First-principles data

amorphous Si2N2O with 1.7 NH2, 3.4 OH and 3.4 NH per 100 Å², recoil ejection of NH from the surface, NH launched as a whole with 10.66 eV along the outward normal, its N having 2 bonds to surface Si and lying 1.94 Å below the outermost atom, 1.18 nm² surface cell, T = 0 K, single trajectory by r2SCAN molecular dynamics (remark: a learned potential made the glass) => NH height at 4.76 fs relative to its initial position 0.54 Å, NH height at 10.3 fs relative to its initial position 1.03 Å, NH height at 18.48 fs relative to its initial position 1.52 Å, NH height at 30.84 fs relative to its initial position 2.00 Å, NH height at 44.21 fs relative to its initial position 2.51 Å, NH height at 58.4 fs relative to its initial position 3.01 Å